clean Al(111), O atom (in C5MoO5; bonded to C; one of 5 alike) of the adsorbed product of the step Mo(CO)6 → Mo(CO)5* + CO*, surface concentration Γ = 0.91 nm⁻²; PBEsol ΔSCF on r2SCAN+rVV10 geometries (remark: not checked against measurements; the product may have lower forms); O 1s XPS chemical shift (work function of the adsorbate-free surface added) from O bound to C in gas-phase molybdenum hexacarbonyl: -2.92 eV
MFM capacitor at V = 0 (film: Pca21 Hf₀.₅Zr₀.₅O₂ (001), both electrodes: W (110)), 8 cation planes thick, ordered alloy, bcc W strained to fit the film, abrupt single-domain model, polarization counted from cubic fluorite, with Ta in place of all the outermost cations and 1/2 O added for each outermost cation at its top interface, at the bottom electrode; r2SCAN+rVV10 (remark: this method missed its lab check; includes any change in the interface's bonding); switching-induced shift of the electron injection barrier (P away from minus toward the electrode): -0.44 eV; thick-film-scaled ΔΦ_B for electrons (P away from electrode − P toward electrode): -0.45 eV; screening length λ_eff: -0.037 Å
α-aluminium oxide, Te substitutional on O (Te_O), net charge 0 e; DFT-r2SCAN; Al Bader charge averaged over 2 atoms located 2.3 Å from the center of the defect: 2.44 e; Al Bader charge averaged over 2 atoms located 2.4 Å from the center of the defect: 2.46 e; O Bader charge averaged over 4 atoms located 2.8 Å from the center of the defect: -1.67 e; O Bader charge averaged over 6 atoms located 2.9 Å from the center of the defect: -1.68 e; net Bader charge of one oxygen atom located 3.0 Å from the centre of the defect: -1.68 e; O Bader charge averaged over 2 atoms located 3.9 Å from the center of the defect: -1.68 e
amorphous SiO2 with 4.1 OH per nm², F atom (bonded to Si of the surface) of reacted BF3 (split into BF2 (on O) and F (on Si)), coverage 0.69 per nm²; r2SCAN on r2SCAN+rVV10 geometries (remark: one small patch, and a learned potential made the glass; the surface is metastable, as it has a lower form; other products may be lower); ground-state Bader charge of F: -0.85 e; final-state Bader charge of F, including the core-hole charge: -0.03 e; ΔN_Bader of the adsorbate (core-hole state minus ground state, overestimates charge transfer): 0.18